Computed values

Q: What does r2SCAN+U give for Li4Mn3Ti3Sn2O16 (#8)?
A: The μ_0M is 0.19 T.

Task: estimate the r2SCAN+rVV10 result for C9H12CuN2O7 (#2).
Answer: μ_0M 0.041 T

Task: estimate the r2SCAN+rVV10 result for La6IrTe2 (#189).
Answer: μ_0M 0.019 T and DOS spin polarization at E_F -10 %

Q: What does r²SCAN give for Zr2Co2Pt (P4/mbm)?
A: The μ_0M is 0.21 T and the DOS spin polarization at E_F is 10 %.

Q: What does r²SCAN give for VCrRuSi (#216)?
A: The μ_0M is 0.23 T and the DOS spin polarization at E_F is -99 %.

Task: estimate the r²SCAN result for La3HfN4 (#31).
Answer: μ_0M 0.059 T and DOS spin polarization at E_F 26 %

Task: estimate the r²SCAN result for Sc6RuAs2 (P-62m).
Answer: μ_0M 0.054 T and DOS spin polarization at E_F 44 %

Task: estimate the r2SCAN+rVV10 result for HfVSe4 (#12).
Answer: μ_0M 0.096 T and DOS spin polarization at E_F 46 %